DFT results

Within PBE+U, In1 O7 V3 [No. 11] is found to have a lattice constant a of 6.460 Å, a lattice constant b of 3.682 Å, a lattice constant c of 11.41 Å and a β of the conventional cell of 95.00 °.